## Bi4Ge5RuO18 (No. 1)
r²SCANh results
average volume per atom: 14.7 A^3/atom

## LuAG (Lu3Al5O12)
r2SCAN results
average volume per atom: 10.5 A^3/atom

## TlCl3 (No. 167)
r²SCAN+rVV10 results
average volume per atom: 25.7 A^3/atom

## Cu7Se4 (No. 62)
r2SCAN results
average volume per atom: 17.2 A^3/atom

## LuY2Ni (No. 62)
r2SCAN results
average volume per atom: 25.7 A^3/atom

## Mn2ThU7N16 (Amm2)
r2SCAN results
average volume per atom: 12.4 A^3/atom

## LiCuAl2S4 (Pc)
r2SCAN results
average volume per atom: 19.1 A^3/atom

## SrCu7O12 (No. 204)
r2SCAN results
average volume per atom: 9.6 A^3/atom

## Li3YIn2S6 (C2/m)
HSE06+D3 results
average volume per atom: 18.0 A^3/atom

## Dy16O23(O2) (No. 1)
r2SCAN results
average volume per atom: 14.7 A^3/atom

## La4Zn2NbVO12 (P-1)
r2SCAN results
average volume per atom: 12.7 A^3/atom

## Ni8Pd (No. 139)
r2SCAN results
average volume per atom: 11.1 A^3/atom